DFT results

* 5-coordinated surface site of GaF3 (01-12), reaction Ga(NH2)* + F* + NH3(g) → Ga(NH2)2* + HF(g) at a top Ga atom (originally bonded to 5 F), surface area of 2.01 nm² per cell: rev-vdW-DF2//r2SCAN+rVV10 (remark: not checked against measurements; a state may be metastable) reaction energy of the ligand uptake step 0.07 eV
* beta-silicon nitride (P63/m), pair made of a titanium atom occupying a silicon lattice site and a missing nitrogen atom, N sublattice position coordinated by 3 Si atoms, mean separation 1.73 Å, total spin magnetization 0 μB (charge state +3), 1 μB (charge state +2), metastable state of the +2 defect: DFT-r2SCAN (remark: it has rearranged away from the named sites; one charge is never the lowest (negative U); such values missed their lab check) emission FWHM at 0 K for electron capture in charge state +3 0.49 eV
* Ti→Ru substitution at the coincident-site-lattice interface of C54 TiSi2(001) and TaN(0001) (WC type, Ta-terminated), one solute in every 1.38 nm², 7:19 surface cells coincident, 4.2° twist, TaN lattice strained by -1.2% and -1.8%, axes ordered from a (shortest) to c (longest): RPBE (remark: the same calculation in r2SCAN missed its lab check; an idealized interface, with no sites tried inside the TaN; the conductor would break within itself first) Rice-Wang strengthening energy per solute atom (positive = strengthening, negative = embrittling), solute remaining on the TaN surface 1.05 eV
* α-cristobalite SiO2(101) with a single-silanol density of 4.9 nm⁻², reaction O-SiH3* + iPrOH → O-SiH2(OiPr)* + H2 (co-reactant's ligand exchange; following O-H* + SiH3(NiPr2) → O-SiH3* + HNiPr2; the grafted Si is bonded to one O of the surface), in-plane supercell area of 1.63 nm²: r2SCAN+rVV10 new Si-O bond length in the product 1.65 Å, new H-O bond length in the product 0.99 Å